| Formula | Symmetry | System | Method | Remark | Result | observed |
|---|---|---|---|---|---|---|
| B2 PdCu | - | substitutional Mo on the Cu site (MoCu), 1-in-16 replacement | r2SCAN meta-GGA | - | a-axis length 2.989 angstrom; average distance from the dopant site to its 8 nearest neighbors 2.590 angstrom; atomic volume change ΔΩ/Ω_0 0.892 % | - |
| RbAgBr₃ | No. 87 | neutral Br monovacancy (VBr) (4-fold site), supercell size: 30 atoms | HSE06 hybrid DFT | - | mean density of states in a window of roughly ±0.4 eV centred on E_F 0.228 states/eV per atom | - |
| chalcopyrite-type zinc silicon phosphide | - | substitutional Pb on the Si site (PbSi), dopant: Pb, 25% | evGW0@r2SCAN | - | computed largest gap near E_F 1.406 eV; computed ε(lowest unoccupied) − ε(highest occupied) 1.406 eV | ZnSiP2 (chalcopyrite, I-42d): band gap 2.13 eV (300 K, pseudodirect, undoped) |
| Cu2Cr3SbS8 | R-3m | Zn substituting for Cu, 1 in 4 | HSE06 hybrid DFT | doubtful: it includes the strain energy of another functional's geometry | ΔE_sub -1.2 eV | - |
| In₃AlAs₂Sb₂ | No. 160 | substitutional Ge on the In site (GeIn) (next to 1 As and 3 Sb), 1-in-12 replacement | DFT-LDA | - | computed ε(lowest unoccupied) − ε(highest occupied) 0.000 eV | - |
| Rb₂NaIrCl₆ | No. 87 | neutral Cl monovacancy (VCl) (6-fold site), supercell size: 30 atoms | mTASK | - | computed largest gap near E_F 1.806 eV; computed ε(lowest unoccupied) − ε(highest occupied) 1.806 eV | - |
| Sr2PdGa3 | P-6m2 | (11-20) surface, 6.5 Å film | PET-MAD-S 1.6 (machine-learned potential) | - | surface energy σ 1.0 J m⁻² | - |
| Sr₂CaRuO₆ | No. 14 | substitutional Bi on the Ru site (BiRu), 1-in-4 replacement | DFT (PBEsol) | - | ΔE_sub 0.8 eV | - |
| Rb₂SrCaAs₂ | No. 115 | substitutional Sb on the As site (SbAs), 1-in-8 replacement | HSE06 hybrid DFT | - | computed largest gap near E_F 1.733 eV; computed ε(lowest unoccupied) − ε(highest occupied) 1.733 eV | - |
| In₅P₄As | No. 12 | neutral In monovacancy (VIn) (site 1 of 3), supercell size: 30 atoms | r2SCAN meta-GGA | - | mean density of states in a window of roughly ±0.4 eV centred on E_F 0.509 states/eV per atom | - |
| Mg₃Cd₂HgTe₆ | No. 8 | - | PET-OMat-S+D3(BJ) (machine-learned potential) | - | ΔH_f -0.5 eV/atom | - |
| Ba₄Au₅Ge₃ | No. 8 | neutral Au monovacancy (VAu) (next to 3 Ge), 36-atom host supercell, chemical potentials taken from the elemental phases | r2SCAN+SOC | doubtful: it includes the strain energy of another functional's geometry | E_f 1.7 eV | - |